{"formula": "Ti2CN", "sg": "I4_1/amd", "case": "bismuth atom occupying a carbon lattice site (BiC), an ordered alloy", "xc": "r2SCAN meta-GGA", "Bader charge of Bi [e]": -0.63, "magnetic moment of Bi [μB]": 0, "relaxation volume [Å³]": 23.5, "shortest Bi-Ti distance [Å]": 2.44, "shortest Bi-N distance [Å]": 3.06, "shortest Bi-C distance [Å]": 3.06}
{"formula": "IrO2", "sg": "P42/mnm", "case": "Bi on Ir's site", "xc": "r2SCAN meta-GGA", "Bader charge of Bi [e]": 2.46, "magnetic moment of Bi [μB]": 0, "relaxation volume [Å³]": 10.4, "shortest Bi-O distance [Å]": 2.08}
{"formula": "Bi atom occupying an Pd site in amorphous Pd80Si20", "case": "mean over sites", "xc": "r2SCAN meta-GGA", "remark": "a learned potential made the glass", "Bader charge of Bi [e]": 0.60, "Bader volume of Bi [Å³]": 19.2, "magnetic moment of Bi [μB]": 0, "distance from Bi to its nearest atom [Å]": 2.72}
{"formula": "Bi interstitial in a-TiB2", "case": "relaxed from the largest voids, mean over sites", "xc": "r2SCAN meta-GGA", "remark": "a learned potential made the glass", "Bader charge of Bi (at rest) [e]": 0.11, "Bader volume of Bi (at rest) [Å³]": 21.7, "magnetic moment of Bi (at rest) [μB]": 0, "distance from Bi to its nearest atom (at rest) [Å]": 2.35}